Simulation summary

1. Ni6ZnAl8 [R-3, no. 148], neutral interstitial O atom, supercell of 60 atoms: rVV10+U (remark: doubtful) DOS within ~0.4 eV of E_F 0.317 states/eV per atom
2. Ca2Pt4Zn3Ga [P-4m2, no. 115]: HSE06 hybrid DFT DOS within ~0.4 eV of E_F 0.267 states/eV per atom